Relaxed structures from a DFT study of In on Ta's site at the 1/2⟨111⟩ edge dislocation in Ta (Im-3m)

They can include metastable forms and reference structures, such as a clean host or a free molecule. Learned potentials proposed many of the starting structures, and made any amorphous part.

The defect in the dipole's cell (InTa413), relaxed in PBEsol with the first 232 atoms held:
414
Lattice="32.7401 0 0 0.522 27.8847 -2.6796 0 0 8.0389" pbc="T T T"
Ta 11.855 17.828 -1.352
Ta 14.636 17.769 -1.359
Ta 6.124 22.392 -1.351
Ta 14.77 22.425 -1.352
Ta 9.01 22.459 -1.354
Ta 11.891 22.471 -1.352
Ta 20.839 26.683 -1.354
Ta 3.021 26.77 -1.357
Ta 6.016 26.922 -1.368
Ta 8.977 27.024 -1.365
Ta 6.289 17.736 -1.341
Ta 9.064 17.816 -1.35
Ta 17.841 26.846 -1.341
Ta 11.919 27.045 -1.347
Ta 14.866 26.98 -1.337
Ta 6.184 5.792 -0.051
Ta 9.29 5.956 -0.074
Ta 5.526 10.532 -0.064
Ta 8.22 10.731 -0.057
Ta 27.271 0.84 -0.009
Ta 24.329 0.877 -0.025
Ta 30.217 0.892 0.003
Ta 0.45 1.016 0.001
Ta 21.366 0.99 -0.026
Ta 18.372 1.148 -0.014
Ta 3.452 1.175 -0.011
Ta 6.456 1.334 -0.024
Ta 15.372 1.312 -0.002
Ta 9.433 1.44 -0.022
Ta 12.394 1.43 0
Ta 24.4 5.441 -0.013
Ta 27.278 5.415 -0.011
Ta 30.16 5.448 -0.01
Ta 0.31 5.53 -0.017
Ta 21.514 5.519 -0.007
Ta 3.221 5.647 -0.031
Ta 18.609 5.633 0.006
Ta 15.654 5.775 0.022
Ta 16.301 10.52 0.037
Ta 13.612 10.721 0.035
Ta 10.917 10.816 -0.008
Ta 8.166 15.443 -0.017
Ta 13.68 15.44 -0.005
Ta 10.923 15.487 -0.01
Ta 8.097 20.133 -0.005
Ta 13.757 20.134 -0.019
Ta 10.927 20.164 -0.012
Ta 5.075 24.625 -0.025
Ta 16.786 24.638 0.001
Ta 8.014 24.724 -0.022
Ta 13.852 24.733 -0.004
Ta 10.933 24.766 -0.014
Ta 12.561 5.95 0.053
Ta 7.46 8.271 1.176
Ta 10.058 8.4 1.231
Ta 26.304 3.124 1.326
Ta 29.222 3.143 1.336
Ta 23.382 3.18 1.318
Ta 32.152 3.226 1.341
Ta 20.44 3.291 1.316
Ta 2.375 3.358 1.334
Ta 17.459 3.445 1.331
Ta 5.379 3.523 1.317
Ta 14.437 3.62 1.349
Ta 8.407 3.675 1.308
Ta 11.422 3.705 1.332
Ta 2.052 7.918 1.29
Ta 4.8 8.064 1.252
Ta 7.261 13.045 1.297
Ta 10 13.134 1.318
Ta 15.557 17.735 1.316
Ta 7.211 17.77 1.335
Ta 9.994 17.827 1.328
Ta 12.784 17.816 1.326
Ta 7.087 22.419 1.327
Ta 15.732 22.398 1.326
Ta 9.971 22.469 1.326
Ta 12.85 22.462 1.329
Ta 1.018 26.662 1.331
Ta 4.022 26.824 1.318
Ta 18.84 26.792 1.334
Ta 15.854 26.941 1.343
Ta 7.006 26.964 1.311
Ta 9.959 27.041 1.319
Ta 12.899 27.032 1.338
Ta 17.931 8 1.388
Ta 15.235 8.176 1.435
Ta 15.479 12.982 1.357
Ta 12.756 13.113 1.352
Ta 12.629 8.385 1.503
Ta 4.202 5.692 2.644
Ta 7.202 5.856 2.614
Ta 10.363 5.958 2.646
Ta 6.424 10.602 2.617
Ta 9.121 10.777 2.63
Ta 28.251 0.848 2.677
Ta 22.357 0.944 2.652
Ta 25.311 0.855 2.658
Ta 31.204 0.927 2.684
Ta 1.449 1.067 2.677
Ta 19.371 1.094 2.661
Ta 4.454 1.229 2.664
Ta 16.371 1.258 2.674
Ta 7.45 1.376 2.654
Ta 13.385 1.398 2.68
Ta 10.42 1.453 2.664
Ta 25.359 5.426 2.667
Ta 28.238 5.42 2.67
Ta 22.477 5.488 2.669
Ta 31.122 5.47 2.668
Ta 1.277 5.566 2.659
Ta 19.581 5.592 2.681
Ta 16.645 5.724 2.694
Ta 13.601 5.907 2.734
Ta 17.199 10.456 2.713
Ta 14.51 10.66 2.716
Ta 11.815 10.803 2.696
Ta 6.336 15.366 2.664
Ta 14.595 15.405 2.675
Ta 9.084 15.467 2.664
Ta 11.843 15.481 2.672
Ta 6.216 20.083 2.682
Ta 9.04 20.15 2.671
Ta 14.699 20.112 2.657
Ta 11.871 20.161 2.666
Ta 3.096 24.533 2.661
Ta 17.771 24.595 2.679
Ta 6.058 24.664 2.655
Ta 8.988 24.746 2.66
Ta 14.828 24.707 2.678
Ta 11.906 24.763 2.67
Ta 8.321 8.349 3.827
Ta 5.696 8.124 3.917
Ta 27.276 3.122 4.009
Ta 21.424 3.248 3.995
Ta 24.357 3.154 4
Ta 30.196 3.165 4.017
Ta 0.395 3.265 4.02
Ta 3.371 3.411 4.008
Ta 18.457 3.39 4.005
Ta 6.389 3.582 3.99
Ta 15.448 3.561 4.022
Ta 9.412 3.696 3.997
Ta 12.428 3.689 4.02
Ta 2.975 7.963 3.957
Ta 10.906 8.393 4.021
Ta 5.456 12.93 3.983
Ta 16.379 12.921 4.033
Ta 8.17 13.087 3.979
Ta 10.92 13.139 4.009
Ta 13.668 13.081 4.038
Ta 8.136 17.797 4.011
Ta 10.925 17.831 4.008
Ta 13.711 17.797 4.004
Ta 5.159 22.36 4.012
Ta 8.049 22.442 4.005
Ta 13.809 22.446 4.009
Ta 16.695 22.367 4.003
Ta 10.931 22.473 4.006
Ta 2.019 26.716 4.007
Ta 19.839 26.737 4.01
Ta 5.021 26.875 3.994
Ta 16.845 26.896 4.022
Ta 7.993 26.998 3.992
Ta 10.939 27.048 4.005
Ta 13.882 27.01 4.021
Ta 18.849 7.953 4.055
Ta 16.126 8.109 4.093
Ta 13.497 8.335 4.184
Ta 26.291 0.843 5.343
Ta 23.344 0.906 5.332
Ta 20.37 1.039 5.337
Ta 17.372 1.202 5.349
Ta 5.456 1.284 5.339
Ta 8.444 1.413 5.335
Ta 26.318 5.417 5.347
Ta 29.198 5.43 5.35
Ta 23.439 5.462 5.347
Ta 32.085 5.498 5.346
Ta 2.246 5.605 5.333
Ta 5.189 5.74 5.317
Ta 8.249 5.922 5.276
Ta 4.627 10.466 5.299
Ta 7.32 10.672 5.3
Ta 10.018 10.806 5.327
Ta 7.25 15.409 5.342
Ta 10.004 15.482 5.346
Ta 12.814 20.15 5.343
Ta 15.638 20.085 5.333
Ta 9.983 20.16 5.349
Ta 4.088 24.581 5.337
Ta 7.038 24.697 5.336
Ta 9.961 24.76 5.342
Ta 29.233 0.866 5.36
Ta 32.195 0.968 5.363
Ta 2.45 1.121 5.352
Ta 11.407 1.449 5.353
Ta 14.378 1.357 5.36
Ta 20.549 5.554 5.356
Ta 17.63 5.677 5.368
Ta 14.644 5.837 5.394
Ta 11.507 5.959 5.377
Ta 15.404 10.589 5.397
Ta 12.712 10.77 5.39
Ta 15.508 15.362 5.352
Ta 12.762 15.465 5.354
Ta 7.156 20.11 5.358
Ta 18.76 24.547 5.355
Ta 15.805 24.675 5.359
Ta 12.879 24.753 5.352
Ta 9.189 8.391 6.52
Ta 3.892 8.011 6.624
Ta 6.586 8.191 6.572
Ta 25.331 3.135 6.682
Ta 28.249 3.129 6.692
Ta 22.405 3.211 6.675
Ta 31.172 3.193 6.699
Ta 1.382 3.31 6.697
Ta 19.451 3.338 6.679
Ta 4.373 3.466 6.682
Ta 16.456 3.501 6.696
Ta 7.401 3.637 6.664
Ta 10.419 3.708 6.684
Ta 13.432 3.663 6.708
Ta 19.771 7.909 6.722
Ta 6.357 12.991 6.659
Ta 14.575 13.037 6.719
Ta 9.083 13.117 6.666
Ta 11.839 13.132 6.7
Ta 17.023 8.051 6.76
Ta 14.357 8.252 6.83
Ta 11.758 8.401 6.805
Ta 25.498 17.124 -1.441
Ta 22.806 17.292 -1.411
Ta 20.102 17.487 -1.392
Ta 17.385 17.65 -1.373
Ta 23.577 22.044 -1.406
Ta 26.732 21.955 -1.374
Ta 20.579 22.209 -1.376
Ta 17.659 22.334 -1.361
Ta 26.803 26.441 -1.359
Ta 23.832 26.528 -1.364
Ta 28.213 17.089 -1.26
Ta 30.891 17.227 -1.306
Ta 0.843 17.425 -1.289
Ta 3.548 17.599 -1.32
Ta 29.959 21.976 -1.267
Ta 33.017 22.151 -1.317
Ta 3.222 22.286 -1.336
Ta 29.769 26.481 -1.339
Ta 32.756 26.608 -1.342
Ta 24.71 19.54 -0.192
Ta 22.078 19.776 -0.106
Ta 19.356 19.932 -0.063
Ta 24.493 10.088 -0.01
Ta 27.282 10.055 -0.012
Ta 30.071 10.09 -0.014
Ta 21.729 10.192 0.002
Ta 32.836 10.197 -0.027
Ta 2.827 10.345 -0.047
Ta 18.998 10.336 0.02
Ta 27.287 14.738 -0.013
Ta 24.549 14.816 -0.041
Ta 30.024 14.814 0.016
Ta 21.827 14.963 -0.043
Ta 32.748 14.961 0.018
Ta 2.711 15.145 0.003
Ta 19.126 15.143 -0.028
Ta 5.427 15.315 -0.012
Ta 16.415 15.311 -0.011
Ta 27.294 19.511 -0.014
Ta 2.493 19.927 0.04
Ta 5.28 20.052 0.007
Ta 16.572 20.054 -0.031
Ta 25.782 24.209 -0.021
Ta 28.802 24.204 -0.002
Ta 22.763 24.323 -0.031
Ta 31.825 24.309 0.01
Ta 2.101 24.48 -0.011
Ta 19.754 24.496 -0.011
Ta 32.509 19.77 0.085
Ta 29.877 19.533 0.171
Ta 26.364 17.089 1.233
Ta 24.62 21.984 1.248
Ta 26.336 7.722 1.33
Ta 29.17 7.737 1.322
Ta 23.508 7.774 1.338
Ta 31.995 7.804 1.314
Ta 26.367 12.409 1.331
Ta 29.134 12.389 1.316
Ta 23.606 12.477 1.313
Ta 31.876 12.524 1.335
Ta 20.885 12.628 1.329
Ta 1.854 12.685 1.321
Ta 18.179 12.796 1.344
Ta 4.557 12.866 1.309
Ta 23.688 17.23 1.283
Ta 20.999 17.427 1.268
Ta 4.46 17.65 1.35
Ta 18.297 17.601 1.298
Ta 21.57 22.161 1.297
Ta 4.194 22.325 1.337
Ta 18.63 22.295 1.313
Ta 27.79 26.44 1.333
Ta 24.824 26.491 1.316
Ta 30.762 26.515 1.341
Ta 21.839 26.627 1.321
Ta 20.699 7.868 1.351
Ta 29.08 17.122 1.416
Ta 31.775 17.288 1.389
Ta 1.742 17.485 1.37
Ta 27.843 21.953 1.351
Ta 31.006 22.035 1.386
Ta 1.27 22.199 1.354
Ta 25.567 19.512 2.49
Ta 1.013 10.241 2.648
Ta 3.729 10.404 2.625
Ta 28.227 14.675 2.641
Ta 22.737 14.907 2.636
Ta 20.025 15.08 2.644
Ta 22.969 19.703 2.552
Ta 20.272 19.891 2.599
Ta 17.504 20.018 2.641
Ta 23.769 24.267 2.645
Ta 25.419 10.066 2.668
Ta 28.211 10.053 2.671
Ta 30.997 10.12 2.664
Ta 22.647 10.151 2.678
Ta 19.904 10.284 2.693
Ta 25.452 14.778 2.65
Ta 30.943 14.848 2.7
Ta 0.917 15.016 2.687
Ta 3.615 15.205 2.678
Ta 17.319 15.259 2.663
Ta 0.677 19.834 2.743
Ta 3.419 19.973 2.705
Ta 26.786 24.193 2.667
Ta 29.808 24.217 2.69
Ta 20.754 24.44 2.662
Ta 32.835 24.37 2.681
Ta 28.165 19.525 2.769
Ta 30.753 19.617 2.824
Ta 24.503 17.171 3.948
Ta 25.637 21.936 3.946
Ta 27.281 7.72 4.007
Ta 0.189 7.841 3.99
Ta 21.633 7.834 4.024
Ta 24.449 7.751 4.014
Ta 30.113 7.754 4
Ta 24.527 12.449 3.996
Ta 27.283 12.384 4.006
Ta 30.04 12.45 4.017
Ta 21.789 12.572 4.002
Ta 32.781 12.575 4.011
Ta 2.755 12.744 3.997
Ta 19.079 12.738 4.018
In 27.288 17.025 4.007
Ta 21.858 17.366 3.954
Ta 2.652 17.546 4.046
Ta 19.192 17.547 3.971
Ta 5.373 17.696 4.025
Ta 16.472 17.695 3.99
Ta 22.554 22.11 3.971
Ta 32.032 22.101 4.048
Ta 2.25 22.245 4.029
Ta 19.6 22.254 3.987
Ta 28.779 26.449 4.019
Ta 25.815 26.456 3.996
Ta 22.838 26.574 3.998
Ta 31.757 26.558 4.02
Ta 30.074 17.169 4.067
Ta 32.723 17.362 4.063
Ta 28.945 21.933 4.07
Ta 26.421 19.525 5.245
Ta 23.832 19.622 5.195
Ta 26.353 10.052 5.344
Ta 29.145 10.068 5.346
Ta 31.92 10.155 5.336
Ta 1.922 10.291 5.32
Ta 23.631 14.849 5.315
Ta 20.918 15.015 5.327
Ta 18.223 15.202 5.337
Ta 21.17 19.841 5.274
Ta 18.43 19.977 5.311
Ta 24.778 24.225 5.327
Ta 27.8 24.191 5.349
Ta 21.755 24.385 5.336
Ta 23.569 10.117 5.35
Ta 20.813 10.234 5.365
Ta 18.097 10.394 5.388
Ta 26.346 14.674 5.373
Ta 29.12 14.778 5.364
Ta 31.837 14.905 5.378
Ta 1.81 15.081 5.37
Ta 4.521 15.262 5.353
Ta 1.575 19.885 5.417
Ta 4.347 20.015 5.375
Ta 30.817 24.256 5.373
Ta 1.097 24.425 5.355
Ta 29.017 19.511 5.526
Ta 31.615 19.697 5.466
Ta 25.392 7.735 6.692
Ta 28.225 7.724 6.684
Ta 22.567 7.799 6.7
Ta 31.053 7.778 6.677
Ta 1.124 7.876 6.661
Ta 25.432 12.389 6.696
Ta 28.2 12.409 6.681
Ta 22.691 12.523 6.679
Ta 30.962 12.478 6.701
Ta 0.946 12.631 6.685
Ta 19.978 12.68 6.692
Ta 3.655 12.803 6.672
Ta 17.277 12.858 6.708

The defect in the dipole's cell (InTa413), relaxed in PBEsol with the first 232 atoms held:
414
Lattice="32.7401 0 0 0.522 27.8847 -2.6796 0 0 8.0389" pbc="T T T"
Ta 25.494 17.116 -1.394
Ta 26.711 21.93 -1.378
Ta 26.803 26.438 -1.357
Ta 23.833 26.528 -1.364
Ta 3.021 26.77 -1.357
Ta 28.187 17.083 -1.33
Ta 30.885 17.22 -1.304
Ta 0.838 17.426 -1.303
Ta 29.965 21.97 -1.281
Ta 33.022 22.151 -1.322
Ta 29.767 26.477 -1.339
Ta 32.755 26.607 -1.344
Ta 24.707 19.549 -0.19
Ta 6.184 5.792 -0.051
Ta 9.29 5.956 -0.074
Ta 5.526 10.532 -0.064
Ta 27.271 0.84 -0.009
Ta 24.329 0.877 -0.025
Ta 30.217 0.892 0.003
Ta 0.45 1.016 0.001
Ta 21.366 0.99 -0.026
Ta 3.452 1.175 -0.011
Ta 24.4 5.441 -0.013
Ta 27.278 5.415 -0.011
Ta 30.16 5.448 -0.01
Ta 0.31 5.53 -0.017
Ta 21.514 5.519 -0.007
Ta 3.221 5.647 -0.031
Ta 18.609 5.633 0.006
Ta 15.654 5.775 0.022
Ta 24.496 10.09 -0.008
Ta 27.282 10.057 -0.012
Ta 30.071 10.093 -0.016
Ta 21.73 10.191 0.004
Ta 32.836 10.195 -0.029
Ta 2.827 10.346 -0.049
Ta 18.999 10.337 0.022
Ta 27.287 14.749 -0.013
Ta 24.538 14.805 -0.042
Ta 30.036 14.803 0.017
Ta 32.749 14.962 0.012
Ta 27.296 19.495 -0.019
Ta 25.784 24.198 -0.024
Ta 28.8 24.193 -0.001
Ta 31.823 24.31 0.005
Ta 2.1 24.481 -0.013
Ta 12.561 5.95 0.053
Ta 32.509 19.768 0.077
Ta 29.882 19.544 0.167
Ta 7.46 8.271 1.176
Ta 10.058 8.4 1.231
Ta 26.304 3.124 1.326
Ta 29.222 3.143 1.336
Ta 23.382 3.18 1.318
Ta 32.152 3.226 1.341
Ta 20.44 3.291 1.316
Ta 2.375 3.358 1.334
Ta 17.459 3.445 1.331
Ta 5.379 3.523 1.317
Ta 14.437 3.62 1.349
Ta 8.407 3.675 1.308
Ta 11.422 3.705 1.332
Ta 26.337 7.727 1.329
Ta 29.168 7.74 1.324
Ta 23.509 7.775 1.338
Ta 31.992 7.807 1.313
Ta 2.052 7.918 1.29
Ta 4.8 8.064 1.252
Ta 26.363 12.407 1.323
Ta 29.122 12.422 1.332
Ta 23.611 12.481 1.321
Ta 31.87 12.525 1.331
Ta 1.853 12.686 1.319
Ta 26.391 17.084 1.301
Ta 24.613 21.978 1.26
Ta 27.791 26.436 1.332
Ta 24.826 26.488 1.315
Ta 30.761 26.514 1.341
Ta 1.018 26.662 1.331
Ta 20.7 7.869 1.353
Ta 17.931 8 1.388
Ta 15.235 8.176 1.435
Ta 29.084 17.113 1.366
Ta 31.781 17.29 1.379
Ta 1.737 17.488 1.371
Ta 27.856 21.93 1.352
Ta 31.011 22.037 1.38
Ta 1.268 22.199 1.351
Ta 12.629 8.385 1.503
Ta 25.575 19.501 2.494
Ta 4.202 5.692 2.644
Ta 7.202 5.856 2.614
Ta 10.363 5.958 2.646
Ta 1.011 10.242 2.645
Ta 3.728 10.404 2.624
Ta 6.424 10.602 2.617
Ta 25.45 14.774 2.645
Ta 23.775 24.265 2.647
Ta 28.251 0.848 2.677
Ta 22.357 0.944 2.652
Ta 25.311 0.855 2.658
Ta 31.204 0.927 2.684
Ta 1.449 1.067 2.677
Ta 4.454 1.229 2.664
Ta 25.359 5.426 2.667
Ta 28.238 5.42 2.67
Ta 22.477 5.488 2.669
Ta 31.122 5.47 2.668
Ta 1.277 5.566 2.659
Ta 19.581 5.592 2.681
Ta 16.645 5.724 2.694
Ta 13.601 5.907 2.734
Ta 25.423 10.071 2.669
Ta 28.213 10.061 2.667
Ta 30.996 10.12 2.661
Ta 22.649 10.151 2.679
Ta 19.905 10.285 2.695
Ta 28.207 14.755 2.678
Ta 30.944 14.846 2.698
Ta 0.909 15.026 2.688
Ta 0.666 19.828 2.743
Ta 26.79 24.183 2.664
Ta 29.805 24.215 2.688
Ta 32.833 24.369 2.678
Ta 28.145 19.488 2.77
Ta 30.743 19.623 2.818
Ta 8.321 8.349 3.827
Ta 5.696 8.124 3.917
Ta 25.653 21.937 3.944
Ta 27.276 3.122 4.009
Ta 21.424 3.248 3.995
Ta 24.357 3.154 4
Ta 30.196 3.165 4.017
Ta 0.395 3.265 4.02
Ta 3.371 3.411 4.008
Ta 18.457 3.39 4.005
Ta 6.389 3.582 3.99
Ta 15.448 3.561 4.022
Ta 9.412 3.696 3.997
Ta 12.428 3.689 4.02
Ta 27.281 7.724 4.008
Ta 0.189 7.84 3.988
Ta 21.633 7.833 4.026
Ta 24.45 7.754 4.015
Ta 30.111 7.757 4.001
Ta 2.975 7.963 3.957
Ta 10.906 8.393 4.021
Ta 24.526 12.447 4
Ta 27.283 12.402 4.006
Ta 30.04 12.447 4.013
Ta 21.789 12.573 4.006
Ta 32.78 12.575 4.008
Ta 2.755 12.745 3.994
Ta 27.288 17.072 4.005
Ta 24.593 17.164 3.961
Ta 32.027 22.1 4.046
Ta 28.777 26.449 4.018
Ta 25.816 26.456 3.996
Ta 22.84 26.574 3.997
Ta 31.755 26.557 4.019
Ta 2.019 26.716 4.007
Ta 18.849 7.953 4.055
Ta 16.126 8.109 4.093
Ta 29.986 17.161 4.052
Ta 32.679 17.36 4.059
Ta 28.924 21.933 4.071
Ta 13.497 8.335 4.184
Ta 26.445 19.487 5.234
Ta 26.291 0.843 5.343
Ta 23.344 0.906 5.332
Ta 20.37 1.039 5.337
Ta 26.318 5.417 5.347
Ta 29.198 5.43 5.35
Ta 23.439 5.462 5.347
Ta 32.085 5.498 5.346
Ta 2.246 5.605 5.333
Ta 5.189 5.74 5.317
Ta 8.249 5.922 5.276
Ta 26.352 10.06 5.348
Ta 29.143 10.073 5.346
Ta 31.918 10.155 5.336
Ta 1.921 10.292 5.318
Ta 4.627 10.466 5.299
Ta 23.631 14.848 5.316
Ta 26.367 14.756 5.335
Ta 24.78 24.224 5.327
Ta 29.233 0.866 5.36
Ta 32.195 0.968 5.363
Ta 2.45 1.121 5.352
Ta 20.549 5.554 5.356
Ta 17.63 5.677 5.368
Ta 14.644 5.837 5.394
Ta 11.507 5.959 5.377
Ta 23.571 10.117 5.355
Ta 20.815 10.236 5.369
Ta 29.124 14.773 5.369
Ta 31.848 14.901 5.376
Ta 1.809 15.088 5.364
Ta 27.793 24.181 5.35
Ta 30.811 24.254 5.37
Ta 1.099 24.425 5.352
Ta 29.014 19.499 5.517
Ta 31.619 19.701 5.46
Ta 9.189 8.391 6.52
Ta 3.892 8.011 6.624
Ta 6.586 8.191 6.572
Ta 25.331 3.135 6.682
Ta 28.249 3.129 6.692
Ta 22.405 3.211 6.675
Ta 31.172 3.193 6.699
Ta 1.382 3.31 6.697
Ta 19.451 3.338 6.679
Ta 4.373 3.466 6.682
Ta 16.456 3.501 6.696
Ta 7.401 3.637 6.664
Ta 10.419 3.708 6.684
Ta 13.432 3.663 6.708
Ta 25.393 7.737 6.691
Ta 28.225 7.728 6.686
Ta 22.569 7.802 6.701
Ta 31.052 7.78 6.677
Ta 1.123 7.877 6.66
Ta 19.771 7.909 6.722
Ta 25.444 12.422 6.681
Ta 28.203 12.407 6.689
Ta 22.698 12.524 6.682
Ta 30.956 12.482 6.692
Ta 0.948 12.629 6.683
Ta 3.656 12.804 6.67
Ta 17.023 8.051 6.76
Ta 14.357 8.252 6.83
Ta 11.758 8.401 6.805
Ta 22.803 17.294 -1.401
Ta 20.108 17.488 -1.391
Ta 17.382 17.65 -1.372
Ta 14.639 17.766 -1.359
Ta 23.57 22.047 -1.399
Ta 20.576 22.21 -1.371
Ta 17.653 22.328 -1.361
Ta 20.84 26.683 -1.353
Ta 6.013 26.924 -1.369
Ta 8.975 27.023 -1.368
Ta 11.92 27.054 -1.351
Ta 3.542 17.598 -1.322
Ta 6.283 17.73 -1.338
Ta 9.061 17.808 -1.347
Ta 11.832 17.753 -1.317
Ta 3.222 22.286 -1.337
Ta 6.121 22.396 -1.347
Ta 14.77 22.428 -1.349
Ta 9.007 22.462 -1.349
Ta 11.866 22.545 -1.313
Ta 17.843 26.845 -1.342
Ta 14.868 26.985 -1.337
Ta 8.218 10.728 -0.056
Ta 22.081 19.774 -0.098
Ta 19.36 19.932 -0.054
Ta 18.372 1.147 -0.013
Ta 6.457 1.333 -0.025
Ta 15.373 1.313 -0.002
Ta 9.432 1.441 -0.022
Ta 12.394 1.434 0
Ta 16.302 10.52 0.037
Ta 13.612 10.718 0.034
Ta 10.916 10.815 -0.006
Ta 21.826 14.964 -0.037
Ta 2.709 15.147 0.001
Ta 19.127 15.146 -0.027
Ta 5.422 15.315 -0.011
Ta 16.423 15.306 -0.005
Ta 8.159 15.442 -0.018
Ta 13.678 15.442 -0.011
Ta 10.913 15.457 0.004
Ta 2.49 19.928 0.039
Ta 16.581 20.05 -0.039
Ta 5.279 20.051 0.01
Ta 8.101 20.13 -0.009
Ta 10.921 20.158 -0.038
Ta 22.763 24.323 -0.026
Ta 19.756 24.495 -0.008
Ta 5.074 24.626 -0.024
Ta 16.796 24.645 0.007
Ta 8.01 24.725 -0.021
Ta 13.851 24.729 -0.013
Ta 10.923 24.793 0
Ta 13.785 20.132 0.068
Ta 20.884 12.625 1.331
Ta 18.18 12.799 1.345
Ta 4.555 12.865 1.307
Ta 7.26 13.045 1.299
Ta 9.998 13.131 1.319
Ta 12.755 13.114 1.35
Ta 23.697 17.223 1.28
Ta 21.009 17.428 1.282
Ta 18.303 17.599 1.301
Ta 15.552 17.74 1.315
Ta 7.209 17.767 1.335
Ta 10.001 17.83 1.332
Ta 12.785 17.806 1.327
Ta 21.566 22.161 1.302
Ta 4.191 22.325 1.336
Ta 18.627 22.294 1.314
Ta 7.088 22.419 1.328
Ta 15.722 22.394 1.328
Ta 9.981 22.462 1.326
Ta 12.85 22.464 1.329
Ta 21.841 26.627 1.322
Ta 4.021 26.825 1.319
Ta 18.842 26.794 1.333
Ta 15.855 26.946 1.342
Ta 7.005 26.965 1.313
Ta 9.958 27.044 1.321
Ta 12.9 27.031 1.339
Ta 15.479 12.981 1.356
Ta 4.453 17.649 1.35
Ta 9.121 10.776 2.63
Ta 22.729 14.902 2.639
Ta 20.03 15.086 2.649
Ta 22.972 19.709 2.559
Ta 20.275 19.886 2.605
Ta 17.502 20.015 2.648
Ta 11.841 20.158 2.579
Ta 19.374 1.095 2.662
Ta 16.374 1.26 2.674
Ta 7.448 1.379 2.654
Ta 13.386 1.401 2.68
Ta 10.419 1.455 2.665
Ta 17.201 10.454 2.713
Ta 14.51 10.659 2.714
Ta 11.815 10.799 2.696
Ta 3.613 15.206 2.677
Ta 17.329 15.26 2.667
Ta 6.335 15.366 2.666
Ta 14.604 15.376 2.661
Ta 9.076 15.46 2.659
Ta 11.844 15.482 2.68
Ta 3.414 19.971 2.704
Ta 6.215 20.082 2.677
Ta 9.03 20.146 2.68
Ta 14.703 20.105 2.686
Ta 20.753 24.441 2.665
Ta 3.098 24.533 2.662
Ta 17.775 24.595 2.679
Ta 6.058 24.664 2.655
Ta 14.839 24.736 2.664
Ta 8.978 24.753 2.654
Ta 11.907 24.758 2.678
Ta 19.081 12.738 4.021
Ta 5.455 12.93 3.983
Ta 16.38 12.922 4.034
Ta 8.169 13.085 3.981
Ta 10.917 13.134 4.01
Ta 13.667 13.076 4.039
Ta 21.908 17.364 3.959
Ta 2.637 17.545 4.044
Ta 19.213 17.543 3.971
Ta 5.37 17.692 4.023
Ta 13.731 17.722 3.971
Ta 16.479 17.689 3.99
Ta 8.144 17.795 4.011
Ta 10.922 17.826 4.01
Ta 22.559 22.111 3.973
Ta 2.248 22.243 4.026
Ta 19.602 22.256 3.987
Ta 5.163 22.363 4.01
Ta 8.058 22.438 4.006
Ta 16.699 22.369 4
Ta 10.934 22.473 4.007
Ta 13.839 22.521 3.973
Ta 19.842 26.738 4.011
Ta 5.02 26.875 3.995
Ta 16.848 26.896 4.026
Ta 7.992 26.998 3.995
Ta 13.881 27.021 4.025
Ta 10.937 27.052 4.005
Ta 23.849 19.631 5.202
Ta 17.375 1.205 5.35
Ta 5.455 1.285 5.338
Ta 8.442 1.414 5.334
Ta 7.32 10.672 5.3
Ta 10.019 10.804 5.327
Ta 20.927 15.027 5.327
Ta 18.227 15.204 5.34
Ta 7.249 15.408 5.342
Ta 10.006 15.483 5.347
Ta 21.189 19.835 5.275
Ta 18.465 19.973 5.314
In 12.81 20.146 5.343
Ta 15.72 20.082 5.333
Ta 21.757 24.384 5.34
Ta 4.088 24.581 5.337
Ta 7.039 24.696 5.336
Ta 9.965 24.753 5.339
Ta 14.379 1.36 5.358
Ta 11.407 1.452 5.354
Ta 18.097 10.395 5.388
Ta 15.405 10.588 5.397
Ta 12.712 10.767 5.39
Ta 4.517 15.262 5.351
Ta 15.506 15.363 5.351
Ta 12.763 15.453 5.354
Ta 1.573 19.88 5.41
Ta 4.341 20.014 5.375
Ta 7.123 20.108 5.357
Ta 9.897 20.158 5.35
Ta 18.759 24.547 5.356
Ta 15.8 24.67 5.362
Ta 12.879 24.757 5.352
Ta 19.981 12.682 6.695
Ta 17.28 12.856 6.707
Ta 6.355 12.989 6.658
Ta 14.577 13.034 6.717
Ta 9.081 13.117 6.665
Ta 11.839 13.125 6.697
